Relaxed structures from a DFT study of these cases:
- bis(ethylcyclopentadienyl)ruthenium adsorbed on a full inhibitor layer of 3-hexyne (bound by hexyne + H* → C6H11*; 2.7 per nm²) on amorphous MoO3 with 4.1 OH per nm² (a model of molybdenum's native oxide)
- the reaction O-H* + Ru(EtCp)2 → O-Ru(EtCp)* + EtCpH (Ru(EtCp)2 = bis(ethylcyclopentadienyl)ruthenium) at a full inhibitor layer of 3-hexyne (bound by hexyne + H* → C6H11*; 2.7 per nm²) on amorphous MoO3 with 4.1 OH per nm² (a model of molybdenum's native oxide)
- the reaction Ru(EtCp)2 → C14H17Ru* + H* (by C-H scission; Ru(EtCp)2 = bis(ethylcyclopentadienyl)ruthenium) at a full inhibitor layer of 3-hexyne (bound by hexyne + H* → C6H11*; 2.7 per nm²) on amorphous MoO3 with 4.1 OH per nm² (a model of molybdenum's native oxide)
- bis(ethylcyclopentadienyl)ruthenium adsorbed on a full inhibitor layer of 3-hexyne (bound by hexyne + H* → C6H11*; 2.7 per nm²), less one molecule per cell, on amorphous MoO3 with 4.1 OH per nm² (a model of molybdenum's native oxide)
- the reaction Ru(EtCp)2 → C14H17Ru* + H* (by C-H scission, and then H2O leaves to the gas; Ru(EtCp)2 = bis(ethylcyclopentadienyl)ruthenium) at a full inhibitor layer of 3-hexyne (bound by hexyne + H* → C6H11*; 2.7 per nm²), less one molecule per cell, on amorphous MoO3 with 4.1 OH per nm² (a model of molybdenum's native oxide)
- the reaction O-H* + Ru(EtCp)2 → O-Ru(EtCp)* + EtCpH (Ru(EtCp)2 = bis(ethylcyclopentadienyl)ruthenium) at a full inhibitor layer of 3-hexyne (bound by hexyne + H* → C6H11*; 2.7 per nm²), less one molecule per cell, on amorphous MoO3 with 4.1 OH per nm² (a model of molybdenum's native oxide)
- the reaction O-[C6H11]* + Ru(EtCp)2 → O-Ru(EtCp)* + [C6H11]EtCp (Ru(EtCp)2 = bis(ethylcyclopentadienyl)ruthenium) at a full inhibitor layer of 3-hexyne (bound by hexyne + H* → C6H11*; 2.7 per nm²), less one molecule per cell, on amorphous MoO3 with 4.1 OH per nm² (a model of molybdenum's native oxide)

They can include metastable forms and reference structures, such as a clean host or a free molecule. Learned potentials proposed many of the starting structures, and made any amorphous part.

A slab (C38H64Mo24O75Ru), relaxed in r2SCAN+rVV10 with the first 43 atoms held:
202
Lattice="13 0 0 -6.5 11.2583 0 0 0 35" pbc="T T F"
O -2.151 4.494 6
O -0.95 9.185 7.228
O 8.567 1.091 7.396
Mo -2.117 4.834 7.626
O -1.539 6.527 7.747
O 6.435 5.624 7.984
O 9.152 5.327 8.115
O -0.499 4.087 8.322
O 10.257 3.019 8.429
O 5.813 8.746 8.506
O 2.169 2.164 8.592
O 3.189 4.625 8.637
Mo -1.074 8.255 8.609
O 0.763 7.199 8.722
Mo 8.963 1.84 8.828
O 2.924 8.847 8.979
O 7.749 3.328 9.081
Mo 7.602 5.463 9.164
O -2.623 8.65 9.317
O 4.824 2.537 9.488
Mo 2.947 3.269 9.6
O 0.022 9.267 9.84
O 9.829 0.616 9.915
O -0.38 1.605 9.936
O 7.693 7.056 9.885
Mo 1.635 8.255 9.87
Mo -0.291 3.282 9.985
O -5.095 9.765 10.029
O 7.378 1.193 10.089
Mo 6.277 8.704 10.109
O -2.503 11.09 10.23
Mo 6.331 2.698 10.397
O 1.331 3.843 10.587
O 6.424 4.612 10.554
O -1.199 6.78 10.633
O 5.244 7.024 10.683
O 5.21 9.742 10.908
Mo -3.538 9.984 10.949
O 9.081 5.018 10.977
O -1.529 3.874 11.064
O 2.178 7.141 11.236
O 3.85 4.557 11.278
O 2.118 9.838 11.312
O 3.036 2.057 11.46
Mo 9.02 0.252 11.624
O 9.055 2.483 11.746
Mo 4.884 5.774 11.887
O -2.681 8.609 12.003
O 5.968 2.433 12.052
Mo 9.661 4.063 12.312
Mo -1.494 7.24 12.253
O 7.315 8.268 12.349
O -4.083 10.885 12.357
O 10.328 0.218 12.662
O 7.541 0.512 12.82
O 0.166 7.771 12.754
O -2.134 5.764 12.948
O 0.816 1.962 13.03
O 6.096 5.082 13.023
Mo 2.736 1.715 13.139
O 3.916 6.696 13.098
Mo 1.973 7.145 13.213
O 11.07 3.127 13.503
O 4.528 0.824 13.66
O 8.598 4.463 13.674
O 3.199 3.143 13.892
O 1.497 5.707 13.944
Mo 6.304 1.174 13.99
Mo 7.201 8.402 14.072
Mo -0.531 2.321 14.27
O 2.226 8.345 14.411
O -1.809 7.976 14.492
O 5.877 9.507 14.486
O 6.694 2.782 14.651
Mo 6.745 4.807 14.811
O 6.975 6.784 14.792
O 2.128 0.726 14.912
O -4.289 8.917 14.868
H 2.877 9.679 14.958
H -2.235 10.835 15.018
O 11.951 0.88 15.129
O 6.577 0.135 15.293
O 3.37 10.474 15.31
O 0.137 3.361 15.417
O 5.343 4.802 15.708
O -2.465 10.453 15.891
Mo -2.53 8.365 15.988
H 2.722 6.538 16.145
Mo 4.976 10.285 16.184
H 0.1 6.159 16.452
Mo -4.34 11.098 16.451
O 7.88 4.794 16.587
O -3.147 6.741 16.595
O 10.608 3.971 16.681
O -6.06 10.614 16.672
O 4.821 8.715 16.764
H 1.77 4.294 16.86
C 0.783 6.863 16.926
O -0.992 8.397 17.027
H 5.923 1.345 17.127
C 2.198 6.411 17.1
H 1.285 9.947 17.128
H -0.325 1.899 17.329
H 7.243 4.508 17.257
H 7.429 7.452 17.273
C 0.304 8.075 17.266
H 8.192 2.296 17.446
H 5.737 3.078 17.397
H 3.383 4.641 17.476
C 2.337 4.949 17.523
Mo 9.683 5.066 17.524
O -3.819 9.33 17.468
O 2.473 1.005 17.624
O 4.557 11.254 17.704
H 5.285 6.309 17.78
H 2.731 7.058 17.801
C 6.065 2.142 17.856
C 1.06 9.203 17.902
C -0.747 1.896 18.326
C 7.529 2.184 18.309
C 7.441 7.925 18.251
H 2.02 8.823 18.256
H 1.987 4.794 18.545
C -4.686 8.917 18.463
C 11.385 0.921 18.634
H -0.08 3.852 18.638
H 7.78 1.215 18.748
H 5.391 1.95 18.69
H -0.551 10.449 18.655
C 5.629 6.258 18.814
H 6.281 5.39 18.937
O -2.106 5.712 18.89
O 8.764 4.206 18.978
C 0.291 9.874 19.04
C 6.343 7.545 19.204
H 5.608 8.357 19.22
C -0.313 2.979 19.252
C 7.824 3.279 19.308
H -2.857 10.979 19.324
H 1.757 2.333 19.431
H 4.755 6.084 19.446
H -5.288 10.64 19.537
H 0.946 10.549 19.595
H -0.105 9.142 19.748
C -4.628 9.775 19.693
H 3.806 9.848 19.743
H 9.638 1.018 19.838
H 0.416 5.469 19.834
H 0.809 7.16 19.84
C 10.688 0.719 19.944
H -1.129 3.285 19.915
C 0.921 2.597 20.079
C -2.158 6.313 20.071
H -2.526 9.438 20.122
C -3.23 10.267 20.058
H 4.445 3.343 20.229
H 6.716 7.471 20.233
H 8.664 6.665 20.423
C 7.236 3.41 20.51
C 0.422 6.353 20.472
H -5.062 9.209 20.521
C 4.255 10.542 20.457
H 6.19 1.542 20.579
H 5.29 10.233 20.619
H 11.132 1.395 20.673
H 0.709 1.73 20.713
H 1.229 3.424 20.723
C -0.991 6.656 20.849
C -3.322 6.791 20.762
H -3.252 10.769 21.028
C 6.238 2.487 21.125
H 7.534 4.279 21.092
C 4.839 3.109 21.22
H 2.359 5.883 21.308
H 3.72 10.449 21.403
H 9.668 2.804 21.551
H 4.139 2.431 21.713
C 1.358 6.145 21.655
H 4.868 4.041 21.791
C -2.876 7.52 21.908
C -1.449 7.44 21.956
H 6.575 2.235 22.139
H -0.705 2.999 22.226
Ru -2.304 5.464 22.159
H 0.992 5.343 22.299
H 1.444 7.048 22.263
C 10.086 3.371 22.367
H -3.507 8.057 22.602
C -1.533 3.486 22.717
H -0.816 7.898 22.701
C 9.339 4.177 23.278
H 8.266 4.297 23.292
C -1.435 4.363 23.839
C -2.752 4.8 24.192
H -0.519 4.651 24.332
H -2.017 7.435 24.84
H 8.879 6.102 25.144
C -3.142 5.661 25.353
C -2.142 6.76 25.688
H -1.161 6.347 25.93
H 9.721 5.017 26.231
H -2.477 7.342 26.547

A slab (C24H46Mo24O75), relaxed in r2SCAN+rVV10 with the first 43 atoms held:
169
Lattice="13 0 0 -6.5 11.2583 0 0 0 30" pbc="T T F"
O -2.151 4.494 6
O -0.95 9.185 7.229
O 8.567 1.091 7.396
Mo -2.117 4.834 7.626
O -1.539 6.527 7.747
O 6.435 5.624 7.984
O 9.152 5.327 8.115
O -0.499 4.087 8.322
O 10.257 3.019 8.43
O 5.813 8.746 8.506
O 2.169 2.164 8.592
O 3.189 4.625 8.637
Mo -1.074 8.255 8.609
O 0.763 7.199 8.722
Mo 8.963 1.84 8.828
O 2.924 8.847 8.979
O 7.749 3.328 9.081
Mo 7.602 5.463 9.164
O -2.623 8.65 9.317
O 4.824 2.537 9.488
Mo 2.947 3.269 9.6
O 0.022 9.267 9.84
O 9.829 0.616 9.915
O -0.38 1.605 9.937
O 7.693 7.056 9.885
Mo 1.635 8.255 9.87
Mo -0.291 3.282 9.985
O -5.095 9.765 10.029
O 7.378 1.193 10.089
Mo 6.277 8.704 10.109
O -2.503 11.09 10.23
Mo 6.331 2.698 10.397
O 1.331 3.843 10.587
O 6.424 4.612 10.554
O -1.199 6.78 10.633
O 5.244 7.024 10.683
O 5.21 9.742 10.908
Mo -3.538 9.984 10.949
O 9.081 5.018 10.977
O -1.529 3.874 11.064
O 2.178 7.141 11.236
O 3.85 4.557 11.278
O 2.118 9.838 11.312
O 3.001 2.061 11.483
Mo 9.017 0.261 11.626
O 9.06 2.453 11.723
Mo 4.893 5.768 11.885
O -2.679 8.615 11.999
O 5.985 2.451 12.058
Mo 9.643 4.05 12.313
Mo -1.499 7.238 12.253
O 7.302 8.26 12.312
O -4.106 10.87 12.36
O 10.33 0.214 12.652
O 0.168 7.748 12.765
O 7.536 0.519 12.882
O -2.162 5.776 12.95
O 6.101 5.076 13.037
Mo 2.682 1.641 13.14
O 0.782 1.856 13.064
O 3.921 6.694 13.084
Mo 1.962 7.091 13.209
O 4.551 0.791 13.508
O 11.086 3.146 13.516
O 8.556 4.407 13.624
O 1.494 5.598 13.825
Mo 6.234 1.19 13.959
O 3.161 3.021 13.972
Mo 7.195 8.398 14.036
Mo -0.54 2.318 14.304
O 5.885 9.526 14.43
O -1.781 7.98 14.491
O 2.197 8.207 14.491
O 6.499 2.857 14.655
O 6.879 6.79 14.728
O -4.286 8.917 14.81
Mo 6.588 4.785 14.908
H 2.878 9.632 14.932
O 2.236 0.57 14.968
O 11.936 0.894 15.189
O 3.366 10.448 15.226
O 6.413 0.212 15.337
O 0.246 3.336 15.392
H -1.76 10.645 15.539
O 5.098 4.951 15.64
H 2.533 5.801 16.034
Mo -2.563 8.11 16.008
H 0.105 5.891 16.058
O -2.386 10.184 16.123
Mo 4.958 10.259 16.146
O -3.424 6.567 16.16
O 7.7 4.802 16.294
O -2.133 4.141 16.449
Mo -4.323 10.88 16.465
O 6.931 10.483 16.648
O 4.749 8.681 16.686
C 0.681 6.437 16.801
C 2.103 6.027 17.011
H 6.991 7.633 17
H 6.402 2.492 17.25
Mo 9.522 4.788 17.237
O -1.195 7.796 17.164
H -0.318 1.873 17.421
H 2.684 6.857 17.421
O -3.908 9.01 17.407
H 1.933 9.518 17.357
H 1.729 3.937 17.469
C 0.087 7.428 17.479
H 7.441 1.166 17.637
H 0.302 10.146 17.567
O 2.483 0.734 17.688
O 4.528 11.223 17.655
C 2.266 4.787 17.893
O 8.772 3.205 17.96
H 3.322 4.518 17.965
C 7.312 7.587 18.032
C 6.812 1.935 18.101
C 1.117 9.626 18.073
H 5.133 0.611 18.189
C -0.91 1.935 18.327
H 6.067 5.907 18.339
C -4.612 8.296 18.376
C 11.186 0.967 18.552
C 0.656 8.262 18.58
H -0.362 3.94 18.667
O -2.966 5.576 18.655
C 7.747 2.873 18.806
C 5.673 1.279 18.863
H 1.885 4.968 18.901
C 6.508 6.708 18.941
H 1.462 10.253 18.897
H 1.484 7.721 19.043
H 4.733 7.947 18.959
H 4.95 2.006 19.236
C -0.603 3.054 19.261
H -0.117 8.384 19.345
H 9.255 0.802 19.39
H 1.455 2.428 19.59
H 6.033 0.681 19.702
C 10.291 0.809 19.74
H 7.162 6.218 19.669
C 5.391 7.453 19.675
H -2.944 8.073 19.65
C -3.986 8.402 19.727
H -3.474 10.521 19.693
H -1.476 3.317 19.863
H 3.933 9.909 19.894
C 7.787 3.369 20.052
C 0.579 2.71 20.176
H 8.613 4.056 20.24
H 4.79 6.768 20.278
H 5.806 8.218 20.335
C -4.046 9.82 20.302
H -5.076 10.182 20.342
H 10.394 1.685 20.38
H 8.513 7.699 20.396
C 4.074 10.788 20.523
H 0.328 1.867 20.824
H 0.843 3.562 20.806
H 5.101 10.772 20.894
H 6.091 2.439 20.995
C 6.925 3.091 21.239
H 5.717 4.892 21.214
H -3.636 9.838 21.313
H 3.4 10.704 21.378
C 6.402 4.375 21.885
H 7.53 2.552 21.981
H 7.222 5.06 22.115
H 5.873 4.159 22.815

A slab (C38H64Mo24O75Ru), relaxed in r2SCAN+rVV10 with the first 43 atoms held:
202
Lattice="13 0 0 -6.5 11.2583 0 0 0 35" pbc="T T F"
O -2.151 4.494 6
O -0.95 9.185 7.228
O 8.567 1.091 7.396
Mo -2.117 4.834 7.626
O -1.539 6.527 7.747
O 6.435 5.624 7.984
O 9.152 5.327 8.115
O -0.499 4.087 8.322
O 10.257 3.019 8.429
O 5.813 8.746 8.506
O 2.169 2.164 8.592
O 3.189 4.625 8.637
Mo -1.074 8.255 8.609
O 0.763 7.199 8.722
Mo 8.963 1.84 8.828
O 2.924 8.847 8.979
O 7.749 3.328 9.081
Mo 7.602 5.463 9.164
O -2.623 8.65 9.317
O 4.824 2.537 9.488
Mo 2.947 3.269 9.6
O 0.022 9.267 9.84
O 9.829 0.616 9.915
O -0.38 1.605 9.936
O 7.693 7.056 9.885
Mo 1.635 8.255 9.87
Mo -0.291 3.282 9.985
O -5.095 9.765 10.029
O 7.378 1.193 10.089
Mo 6.277 8.704 10.109
O -2.503 11.09 10.23
Mo 6.331 2.698 10.397
O 1.331 3.843 10.587
O 6.424 4.612 10.554
O -1.199 6.78 10.633
O 5.244 7.024 10.683
O 5.21 9.742 10.908
Mo -3.538 9.984 10.949
O 9.081 5.018 10.977
O -1.529 3.874 11.064
O 2.178 7.141 11.236
O 3.85 4.557 11.278
O 2.118 9.838 11.312
O 3.043 2.042 11.463
Mo 9.018 0.256 11.628
O 9.058 2.453 11.71
Mo 4.892 5.772 11.89
O -2.708 8.59 11.973
O 5.972 2.43 12.054
Mo 9.656 4.044 12.293
Mo -1.502 7.235 12.262
O 7.193 8.363 12.335
O -4.066 10.884 12.374
O 10.317 0.203 12.676
O 0.173 7.757 12.739
O 7.536 0.511 12.873
O -2.136 5.75 12.939
O 0.834 1.898 13.023
O 6.116 5.098 13.028
Mo 2.733 1.657 13.126
O 3.932 6.718 13.083
Mo 2.002 7.249 13.211
O 11.067 3.094 13.487
O 4.566 0.757 13.639
O 8.574 4.414 13.611
O 3.239 3.063 13.899
Mo 6.287 1.194 14.005
O 1.581 5.912 14.145
Mo 7.089 8.46 14.065
Mo -0.517 2.322 14.246
O 2.305 8.6 14.216
O -1.794 8.001 14.441
O 6.569 2.874 14.632
O 5.73 9.497 14.587
O 6.961 6.797 14.712
O -4.445 9.093 14.782
Mo 6.726 4.808 14.88
H 2.882 9.859 14.949
O 2.196 0.708 15.011
H -2.205 10.633 15.045
O 12 0.915 15.176
O 0.182 3.409 15.319
O 6.574 0.273 15.39
O 3.333 10.604 15.441
O 5.251 4.962 15.654
O -2.446 10.275 15.919
Mo -2.47 8.184 16.027
H 3.173 3.921 16.127
O 7.861 4.807 16.242
O -3.41 6.651 16.248
Mo 4.954 10.397 16.275
Mo -4.326 10.959 16.47
H 1.63 4.595 16.624
H 1.143 7.09 16.647
H 2.76 7.83 16.7
H 1.332 8.843 16.663
O -6.068 10.599 16.723
O -2.02 4.272 16.784
H 7.123 7.623 16.846
C 2.577 4.203 16.991
O 4.754 8.873 16.968
C 1.736 7.908 17.053
O -1.196 8.015 17.123
H 3.511 6.136 17.258
H -0.137 2.071 17.35
Mo 9.586 5.002 17.385
O -3.879 9.122 17.421
H 2.364 3.297 17.567
H -0.414 10.511 17.624
O 11.108 0.232 17.737
O 2.589 0.737 17.741
H 6.28 3.812 17.782
C 3.295 5.247 17.845
H 6.63 2.126 17.923
C 7.331 7.648 17.906
H 5.97 6.062 18.1
O 8.766 3.473 18.224
H 4.261 4.848 18.16
C -0.614 2.109 18.322
C -4.664 8.416 18.324
C 6.468 3.03 18.525
C 11.451 1.195 18.62
C 1.696 7.918 18.577
H 0.28 3.982 18.721
H 0.609 8.281 18.727
C -0.357 10.733 18.681
H 4.371 2.643 18.771
O -3.016 5.827 18.826
C 6.517 6.728 18.768
H 8.307 0.002 18.966
H 2.433 8.633 18.955
C 2.483 5.542 19.053
H 4.86 8.068 19.146
C 7.779 3.38 19.165
C -0.156 3.155 19.286
H -2.441 10.425 19.334
C 5.237 2.865 19.397
H 7.185 6.092 19.364
C 1.768 6.627 19.356
C 0.828 11.13 19.402
C -1.427 10.676 19.591
H 9.643 1.433 19.69
H 1.757 2.231 19.723
H 2.413 4.708 19.75
H -1.169 6.613 19.658
C 5.509 7.393 19.705
H -1.005 3.574 19.836
H -3.171 8.55 19.811
C -4.263 8.587 19.751
H 3.846 10.234 19.836
H -4.436 10.77 19.828
C 10.672 1.121 19.898
H 5.019 3.771 19.97
H 5.349 2.041 20.094
H 4.88 6.637 20.181
Ru 0.132 9.23 20.229
C 0.88 2.589 20.266
H 8.366 7.728 20.317
C -4.812 9.887 20.349
H 7.102 9.909 20.252
C 8.133 3.596 20.442
C -0.514 7.071 20.391
H 6.004 7.967 20.493
C 4.187 10.997 20.538
H 11.067 1.861 20.595
H 9.166 3.917 20.57
C 0.945 6.689 20.605
C 6.974 0.061 20.758
H 0.467 1.741 20.819
H 5.192 10.719 20.859
C -0.926 10.996 20.904
H 1.203 3.341 20.993
H 1.005 5.729 21.145
H 3.387 8.249 21.108
H 3.269 1.202 21.32
H -4.562 9.979 21.41
H 3.533 10.966 21.412
C -0.965 7.82 21.486
C 1.343 7.847 21.527
H 7.634 0.379 21.551
H 6.422 2.946 21.57
H 6.327 5.437 21.595
C 7.337 3.518 21.706
H -1.996 8.025 21.736
C 2.749 8.061 21.974
H 3.305 5.963 22.084
C 3.902 1.119 22.205
C 0.19 8.303 22.193
H -2.405 10.241 22.219
C -1.744 11.108 22.152
H 4.519 2.016 22.261
C 6.995 4.901 22.271
H 7.898 5.506 22.389
H 7.93 2.978 22.455
H 2.801 8.952 22.606
C 3.299 6.845 22.728
H 4.326 7.027 23.048
H -1.081 11.072 23.022
H 3.254 1.099 23.084
H 0.171 8.935 23.071
H 6.507 4.823 23.246
H 2.696 6.62 23.61

A molecule (C13H20), relaxed in r2SCAN+rVV10:
33
C13H20
H -0.638 -2.141 -1.101
C -0.233 1.907 -2.25
C 0.351 1.196 -1.027
C -0.332 -0.115 -0.724
C -0.087 -1.247 -1.391
C 0.902 -1.442 -2.495
C 1.905 -2.551 -2.17
H -1.293 2.118 -2.104
H -0.136 1.291 -3.146
H 0.277 2.855 -2.431
H 0.26 1.85 -0.155
H 1.421 1.031 -1.184
H 0.371 -1.706 -3.417
H 1.434 -0.512 -2.706
H 2.485 -2.299 -1.28
H 2.601 -2.711 -2.996
H 1.393 -3.495 -1.975
C -1.325 -0.09 0.417
C -0.677 0.236 1.748
C 0.471 -0.546 2.281
C 1.003 -0.048 3.616
C -1.304 1.305 2.281
C -2.365 1.751 1.383
C -2.395 0.961 0.295
H -1.795 -1.082 0.485
H 0.179 -1.6 2.366
H 1.274 -0.543 1.532
H 1.341 0.988 3.54
H 1.847 -0.653 3.95
H 0.232 -0.091 4.388
H -1.072 1.77 3.23
H -3.026 2.584 1.584
H -3.07 1.028 -0.546

A slab (C32H54Mo24O75Ru), relaxed in r2SCAN+rVV10 with the first 43 atoms held:
186
Lattice="13 0 0 -6.5 11.2583 0 0 0 32.5" pbc="T T F"
O -2.151 4.494 6
O -0.95 9.185 7.229
O 8.567 1.091 7.396
Mo -2.117 4.834 7.626
O -1.539 6.527 7.747
O 6.435 5.624 7.984
O 9.152 5.327 8.115
O -0.499 4.087 8.322
O 10.257 3.019 8.43
O 5.813 8.746 8.506
O 2.169 2.164 8.592
O 3.189 4.625 8.637
Mo -1.074 8.255 8.609
O 0.763 7.199 8.722
Mo 8.963 1.84 8.828
O 2.924 8.847 8.979
O 7.749 3.328 9.081
Mo 7.602 5.463 9.164
O -2.623 8.65 9.317
O 4.824 2.537 9.488
Mo 2.947 3.269 9.6
O 0.022 9.267 9.84
O 9.829 0.616 9.915
O -0.38 1.605 9.937
O 7.693 7.056 9.885
Mo 1.635 8.255 9.87
Mo -0.291 3.282 9.985
O -5.095 9.765 10.029
O 7.378 1.193 10.089
Mo 6.277 8.704 10.109
O -2.503 11.09 10.23
Mo 6.331 2.698 10.397
O 1.331 3.843 10.587
O 6.424 4.612 10.554
O -1.199 6.78 10.633
O 5.244 7.024 10.683
O 5.21 9.742 10.908
Mo -3.538 9.984 10.949
O 9.081 5.018 10.977
O -1.529 3.874 11.064
O 2.178 7.141 11.236
O 3.85 4.557 11.278
O 2.118 9.838 11.312
O 3.036 2.056 11.466
Mo 9.015 0.256 11.624
O 9.061 2.457 11.722
Mo 4.916 5.752 11.881
O -2.682 8.615 12.007
O 5.97 2.433 12.051
Mo 9.66 4.047 12.293
Mo -1.495 7.244 12.254
O -4.091 10.897 12.347
O 7.219 8.268 12.351
O 10.324 0.207 12.654
O 0.166 7.732 12.78
O 7.532 0.501 12.856
O 0.844 2.044 13.033
O -2.152 5.785 12.962
Mo 2.749 1.704 13.149
O 6.11 5.07 13.058
O 3.936 6.678 13.082
Mo 1.999 7.111 13.2
O 11.098 3.138 13.497
O 4.551 0.76 13.625
O 8.6 4.423 13.623
O 3.294 3.108 13.894
O 1.511 5.674 13.934
Mo 6.283 1.164 13.999
Mo 7.121 8.385 14.082
Mo -0.53 2.303 14.255
O 2.232 8.326 14.384
O -1.803 8.1 14.55
O 5.751 9.41 14.533
O 6.588 2.839 14.629
O 6.931 6.748 14.779
O -4.394 9.01 14.805
O 2.143 0.756 14.918
O 11.956 0.787 14.931
Mo 6.682 4.763 14.908
H 2.808 9.695 14.946
H -2.267 10.741 15.036
O 3.285 10.494 15.301
O 6.557 0.215 15.357
O 0.063 3.268 15.533
O 5.227 4.854 15.719
H 0.623 7.349 15.883
O -2.518 10.392 15.911
H -0.814 4.642 16.017
Mo -2.613 8.296 16.042
O 7.898 4.729 16.224
H 1.981 4.824 16.218
O -3.544 6.813 16.214
Mo 4.891 10.355 16.177
O -1.466 5.334 16.271
O 10.04 3.093 16.456
Mo -4.396 11.093 16.459
O -6.129 10.662 16.627
H 2.929 7.101 16.659
Mo 9.83 4.742 16.795
C 0.843 7.257 16.939
O 4.749 8.858 16.926
H 6.957 2.39 17.243
C 2.198 5.159 17.232
H 7.339 7.446 17.188
C 2.167 6.69 17.327
O -1.312 8.071 17.304
O -3.921 9.32 17.434
H 3.185 4.784 17.505
O 11.034 0.255 17.555
H 8.351 1.38 17.576
O 2.401 0.963 17.665
H -0.292 2.112 17.695
H 5.109 6.43 17.788
C -0.124 7.597 17.797
H 1.457 4.709 17.898
C 7.504 1.886 18.042
H 6.254 0.145 18.064
H 6.362 5.268 18.245
C 7.401 7.835 18.198
H 5.068 3.377 18.269
H 2.442 7.007 18.337
C -4.738 8.818 18.45
O 9.725 4.888 18.479
C 5.705 6.056 18.621
C 11.399 0.859 18.712
C -0.663 1.815 18.672
H 7.887 2.656 18.718
C 6.613 0.899 18.779
C 4.766 2.723 19.073
H -0.438 4.493 19.1
C 6.526 7.184 19.227
C -0.077 7.485 19.288
H 4.24 9.494 19.32
H 5.037 5.602 19.354
H 7.199 0.355 19.525
C 5.428 1.516 19.454
H 0.612 6.679 19.541
H -1.064 7.173 19.639
H 9.589 0.44 19.69
H 1.022 2.491 19.709
H 5.856 7.924 19.674
H 1.371 9.053 19.672
H -0.299 9.602 19.72
H -4.43 10.546 19.653
H -2.367 9.147 19.812
C -4.501 9.46 19.777
C 10.659 0.327 19.895
C -0.062 2.488 19.855
C 3.636 2.915 19.92
H 2.943 3.741 19.866
C -0.559 3.927 20.025
H 7.143 6.802 20.048
C 0.36 8.775 19.98
C 4.474 10.12 20.182
H -1.622 3.948 20.272
C -3.23 8.93 20.439
H 7.636 9.259 20.415
H 5.534 9.998 20.408
C 4.691 0.964 20.552
H 7.749 4.627 20.641
H -3.291 7.848 20.576
H 10.879 0.95 20.762
C 3.582 1.821 20.836
H -0.253 1.92 20.77
H -0.004 4.437 20.817
H 8.85 2.198 20.976
H 3.897 9.754 21.033
H 4.937 0.053 21.077
H 0.349 8.658 21.065
Ru 5.429 2.923 21.153
C 7.125 4.267 21.448
H -3.07 9.395 21.413
H 2.84 1.669 21.606
H 5.512 5.817 21.611
H 7.417 0.301 21.853
C 8.527 2.151 22.02
C 5.945 4.891 21.957
C 7.355 3.062 22.187
H 9.126 0.08 22.264
C 8.251 0.71 22.427
H 9.366 2.541 22.613
C 5.433 4.072 23.008
C 6.301 2.946 23.15
H 7.993 0.64 23.485
H 4.547 4.267 23.591
H 6.179 2.145 23.862
